{"compound": "BiGa₂Sb", "space_group": "No. 122", "system": "face: (0 0 1), rich: Bi", "method": "r2SCAN+rVV10", "E_surf of the energetically preferred (001) termination in the Bi-rich limit [J/m²]": 0.67}